First-principles data

| compound | system | theory | shortest distance from the molecule's O to the surface's Cu [Å] | shortest distance from the molecule's Ru to the surface's Cu [Å] | maximum Ru-O bond elongation upon adsorption [%] | net Bader charge of the adsorbed molecule [e] |
|---|---|---|---|---|---|---|
| Cu(110) (clean surface) | RuO4 adsorbed, 1.08 nm² cell | r²SCAN+rVV10 | 1.85 | 2.67 | 18 | -2.66 |